Nb₅W₂Mo₅ [C2/m, #12] / PBEsol / density of states within about 0.4 eV of the Fermi level 0.596 states/eV per atom